First-principles data

r²SCAN run on Rb3HCl2, film with its surfaces parallel to the (11-20) planes, approximately 9 Å thick, {110} in cubic notation finished: ionization potential = 3.93 eV
r²SCAN run on MgPbS2(11-20) slab (R-3m), d_slab = 3.9 Å finished: ionization potential = 5.59 eV
HSE06 run on CuC4N2H4Cl2, sheet finished: ionization potential = 6.90 eV
r²SCAN run on VGaO3(010) slab (Cmcm), d_slab = 6.0 Å (remark: not the ground state) finished: ionization potential = 4.13 eV
HSE06 run on BeGeAs2(110) slab (I-42d), d_slab = 7.6 Å finished: ionization potential = 5.50 eV
PBEsol run on Ge3C(11-20) slab (R-3m), d_slab = 3.6 Å finished: ionization potential = 4.47 eV
r²SCAN run on LaGaSe2(110) slab (Pmc2_1), d_slab = 10.2 Å finished: ionization potential = 4.54 eV
HSE03 run on CaFeO2Cl(100) slab (C2/m), d_slab = 18.7 Å (remark: not the ground state; doubtful: this k-mesh is coarse for a metal) finished: ionization potential = 6.73 eV
HSE06 run on Al3BN2P2 (P3m1), (11-20) surface, 8.2 Å film finished: ionization potential = 5.33 eV
r²SCAN+rVV10 run on PbSnSSe (Pm), 2D sheet, 1-layer (remark: doubtful) finished: ionization potential = 5.17 eV
r²SCAN+D3(BJ)-ATM run on HfZr4Se10 (C2/m), sheet, 1 layer finished: ionization potential = 5.96 eV
HLE17 run on Cs4BeP2(11-20) slab (R-3m), d_slab = 12.0 Å finished: ionization potential = 2.53 eV
r²SCAN+rVV10 run on SrPdTe(110) slab (I4_1md), d_slab = 9.4 Å finished: ionization potential = 3.80 eV
HSE06 run on HgAsP(11-20) slab (R3m), d_slab = 5.1 Å finished: ionization potential = 4.70 eV
PBEsol+D3 run on SiBiTe3 (P-31m), 2D sheet, 1-layer finished: ionization potential = 5.33 eV
GAM run on Zr2N2O (I4/mmm), (101) surface, 3.8 Å film finished: ionization potential = 5.10 eV